Calculated properties

amorphous Te-Ge-Se (34 at.% Ge and 16 at.% Se, balance Te) was studied in r²SCAN with HSE06's shift (remark: a learned potential made the glass), where its refractive index at 1550 nm equals 3.918.